DFT (r2SCAN) predicts that monoclinic CuEr2B4O10 [P2_1/c] (at a temperature of 600 K) has a frequency at 50% cumulative lattice thermal conductivity of 65 cm-1 and a frequency at 90% cumulative lattice thermal conductivity of 635 cm-1.
DFT (r2SCAN) gives Ca$_{2}$CuAlO$_{5}$ [Ima2, orthorhombic] (at a temperature of 600 K) a frequency at 50% cumulative lattice thermal conductivity of 79 cm-1 and a frequency at 90% cumulative lattice thermal conductivity of 424 cm-1.
DFT (r2SCAN) gives MgB$_{4}$ [Pnma, orthorhombic] (at a temperature of 300 K) a frequency at 50% cumulative lattice thermal conductivity of 153 cm-1 and a frequency at 90% cumulative lattice thermal conductivity of 463 cm-1.
DFT (r2SCAN) predicts that Ba2InSbO6 [Fm-3m] (at 300 K) has a frequency at 50% cumulative lattice thermal conductivity of 84 cm-1 and a frequency at 90% cumulative lattice thermal conductivity of 236 cm-1.
DFT (r2SCAN) predicts that NaGdO$_{2}$ [I4$_{1}$/amd, tetragonal] (at a temperature of 300 K) has a frequency at 50% cumulative lattice thermal conductivity of 47 cm-1 and a frequency at 90% cumulative lattice thermal conductivity of 233 cm-1.
r²SCAN+rVV10 gives GeS [P6$_{3}$mc, hexagonal] (at a temperature of 300 K) a frequency at 50% cumulative lattice thermal conductivity of 62 cm-1 and a frequency at 90% cumulative lattice thermal conductivity of 112 cm-1.
DFT (r2SCAN) gives NaErS$_{2}$ [R$\bar{3}$m, rhombohedral] (at a temperature of 600 K) a frequency at 50% cumulative lattice thermal conductivity of 67 cm-1 and a frequency at 90% cumulative lattice thermal conductivity of 126 cm-1.
DFT (r2SCAN) gives Li2CoGeS4 [Pc] (at 600 K) a frequency at 50% cumulative lattice thermal conductivity of 47 cm-1 and a frequency at 90% cumulative lattice thermal conductivity of 109 cm-1.
DFT (r2SCAN) predicts that KTlO$_{2}$ [R$\bar{3}$m, rhombohedral] (at a temperature of 300 K) has a frequency at 50% cumulative lattice thermal conductivity of 66 cm-1 and a frequency at 90% cumulative lattice thermal conductivity of 162 cm-1.
r²SCAN+U predicts that FeGaTeO$_{6}$ [P$\bar{3}$1c, trigonal] (at a temperature of 600 K) has a frequency at 50% cumulative lattice thermal conductivity of 80 cm-1 and a frequency at 90% cumulative lattice thermal conductivity of 263 cm-1.
r²SCAN+rVV10 predicts that TaNSe [R$\bar{3}$m, rhombohedral] (at a temperature of 300 K) has a frequency at 50% cumulative lattice thermal conductivity of 72 cm-1 and a frequency at 90% cumulative lattice thermal conductivity of 152 cm-1.
DFT (r2SCAN) predicts that orthorhombic AlMnCa2Se5 [Cmc2_1] (at a temperature of 300 K) has a frequency at 50% cumulative lattice thermal conductivity of 46 cm-1 and a frequency at 90% cumulative lattice thermal conductivity of 131 cm-1.
DFT (r2SCAN) predicts that GaNbO$_{4}$ [C2/m, monoclinic] (at a temperature of 600 K) has a frequency at 50% cumulative lattice thermal conductivity of 72 cm-1 and a frequency at 90% cumulative lattice thermal conductivity of 337 cm-1.
r²SCAN+rVV10 predicts that Ba$_{3}$SiS$_{5}$ [Pnma, orthorhombic] (at a temperature of 300 K) has a frequency at 50% cumulative lattice thermal conductivity of 33 cm-1 and a frequency at 90% cumulative lattice thermal conductivity of 86 cm-1.
r²SCAN+U predicts that InV$_{2}$O$_{6}$ [P$\bar{1}$, triclinic] (at a temperature of 300 K) has a frequency at 50% cumulative lattice thermal conductivity of 61 cm-1 and a frequency at 90% cumulative lattice thermal conductivity of 260 cm-1.
r²SCAN+rVV10 gives KZnAs [P6$_{3}$/mmc, hexagonal] (at a temperature of 300 K) a frequency at 50% cumulative lattice thermal conductivity of 66 cm-1 and a frequency at 90% cumulative lattice thermal conductivity of 137 cm-1.